Computed values

initially bare tetragonal SrTiO3(001), SrO-ended, after adsorbing 0.8 HCl per nm², 1.21 nm² cell by r2SCAN+rVV10 (remark: from a provisional projection) → mean ICOHP of the intact back bonds to O before the modification (surface Sr bonded to 1 Cl of the added atoms) -0.63 eV, mean ICOHP of the intact back bonds to O after the modification (surface Sr bonded to 1 Cl of the added atoms) -0.58 eV